Simulation summary

Task: estimate the r2SCAN+rVV10 result for CaZnAsCl (R-3m).
Answer: occupation n_3p per Cl atom 5.7 and DOS-weighted average of E − E_VBM over occupied Cl 3p states -4.41 eV

Task: estimate the r2SCAN+rVV10 result for C16H11Cl3O5 (P-1).
Answer: energy offset between the first and second valence bands 0.07 eV

Q: What does r2SCAN meta-GGA give for Sc4Ir2In5 (P2/m)?
A: The ħω_p (intraband, unscreened) is 3.97 eV, the minimum unscreened ħω_p over polarizations is 2.83 eV, the energy of the lowest plasmon mode is 12.55 eV, the −ε_1/ε_2 at 633 nm is 0.23, the α_s (opaque sample) is 38 % and the visible light transmission (VLT) through a 10 nm film is 27 %.

Task: estimate the r2SCAN+rVV10 result for Ba3YInS6 (R-3c).
Answer: average Ba Bader charge 1.49 e, average Y Bader charge 2.01 e, average In Bader charge 1.39 e and average S Bader charge -1.31 e

Task: estimate the r2SCAN+rVV10 result for HfS2 (R-3m).
Answer: V_zz(Hf) -1.32 ×10²¹ V/m², η of the EFG at Hf 0.00, Hf quadrupolar coupling constant C_Q (absolute value) 107 MHz and highest Hf NQR frequency 23.0 MHz

Q: What does r2SCAN+rVV10 give for SrAs2 (P21/m)?
A: The wavelength of the dip in reflectivity is 510 nm and the reflectance at the local minimum of the reflection spectrum is 34 %.

Task: estimate the r2SCAN+rVV10 result for YCuBi2 (P4/nmm).
Answer: mean Y Bader volume 17.0 Å3, mean Cu Bader volume 16.2 Å3 and mean Bi Bader volume 31.9 Å3

Task: estimate the r2SCAN shifted to the HSE06 gap result for Rb2Ag(CO3)2 (C2/m).
Answer: refractive index n along [010] at λ = 589 nm 1.37, real part of the refractive index for E ∥ a at 589 nm 1.63 and refractive index at 589 nm normal to the ab plane 1.87

Q: What does r2SCAN meta-GGA give for PrNi2Sb2 (I4/mmm)?
A: The occupation n_5p per Sb atom is 3.6 and the occupied Sb 5p band center relative to the Fermi level is -4.13 eV.

Q: What does r2SCAN meta-GGA give for V2CrPtN (P4/mmm)?
A: The V 3d PDOS at E_F (states/eV/V atom) is 1.17, the Cr 3d PDOS at E_F (states/eV/Cr atom) is 0.51, the Pt 5d PDOS at E_F (states/eV/Pt atom) is 0.27 and the N 2p PDOS at E_F (states/eV/N atom) is 0.077.

Q: What does r2SCAN meta-GGA give for Y2Ni4SbAs3 (P-4m2)?
A: The mean Y Bader volume is 15.4 Å3, the mean Ni Bader volume is 13.9 Å3, the mean Sb Bader volume is 21.3 Å3 and the mean As Bader volume is 19.8 Å3.

Task: estimate the r2SCAN meta-GGA result for Hf4AgIn (Cmmm).
Answer: compression modulus 105 GPa

Task: estimate the r2SCAN meta-GGA result for Rb2AgNp3O12 (R-3m).
Answer: Np–O nearest-neighbor distance 1.83 Å, Ag–O nearest-neighbor distance 2.45 Å and Rb–O nearest-neighbor distance 3.06 Å

Task: estimate the r2SCAN with spin–orbit coupling result for K3BaCu7S6 (C2/m).
Answer: valence-band spin splitting Δ_v 0.00 meV, coefficient α of the SOC-induced valence-band spin splitting 0.00 eV Å, magnitude of the conduction-band spin splitting 0.00 meV and k-linear conduction-band spin-splitting coefficient 0.00 eV Å

Task: estimate the r2SCAN meta-GGA result for Sc2Zn3In3 (Pmmm).
Answer: ħω_p 5.38 eV, RMS Fermi velocity 7.10 ×10⁵ m/s, electrical resistivity times electron MFP 12.8 ×10⁻¹⁶ Ω m², minimum plasma frequency 4.94 eV, largest intraband plasma frequency 5.68 eV and product of bulk resistivity and mean free path (ρ_0λ) along the optimal axis 11.5 ×10⁻¹⁶ Ω m²

Q: What does r2SCAN with spin–orbit coupling give for SrPbTi2O6 (Amm2)?
A: The valence-band spin splitting Δ_v is 0.00 meV, the coefficient α of the SOC-induced valence-band spin splitting is 0.18 eV Å and the magnitude of the conduction-band spin splitting is 0.00 meV.

Q: What does r2SCAN meta-GGA give for HfTiMnCo (F-43m)?
A: The theoretical electronic band gap E_g with SOC included is 0.00 eV.

Task: estimate the r2SCAN+rVV10 result for RbLiPaTe4 (P21/m).
Answer: mean Rb Bader volume 29.3 Å3, mean Li Bader volume 3.6 Å3, mean Pa Bader volume 22.2 Å3 and mean Te Bader volume 43.0 Å3

Q: What does r2SCAN meta-GGA give for La2Fe3Co (R-3m)?
A: The stiffness matrix element C11 is 118 GPa, the stiffness matrix element C12 is 60.3 GPa, the stiffness matrix element C13 is 64.0 GPa, the stiffness matrix element C33 is 122 GPa, the stiffness matrix element C44 is 27.7 GPa and the stiffness matrix element C14 is 3.2 GPa.

Task: estimate the r2SCAN+rVV10 result for K2BiHCl6 (P1).
Answer: energy offset between the first and second valence bands 0.43 eV

Q: What does r2SCAN+rVV10 give for BaAg2SbCl8 (P-1)?
A: The mean Ag Bader volume is 20.2 Å3, the mean Ba Bader volume is 28.1 Å3, the mean Sb Bader volume is 16.6 Å3 and the mean Cl Bader volume is 30.6 Å3.

Task: estimate the r2SCAN meta-GGA result for Mg2GaSbO6 (R3).
Answer: Ga–O nearest-neighbor distance 1.94 Å, Sb–O nearest-neighbor distance 1.96 Å and Mg–O nearest-neighbor distance 2.02 Å

Task: estimate the r2SCAN+U+rVV10 result for CrN6H18I7 (C2/m).
Answer: average Cr Bader charge 1.79 e, average N Bader charge -1.20 e, average H Bader charge 0.43 e and average I Bader charge -0.32 e

Q: What does HSE06 hybrid DFT give for Ca3Sn2S7 (Pbam)?
A: The theoretical E_g^dir is 1.59 eV, the theoretical electronic band gap E_g with SOC included is 1.44 eV and the theoretical lowest direct energy gap with spin–orbit effects is 1.59 eV.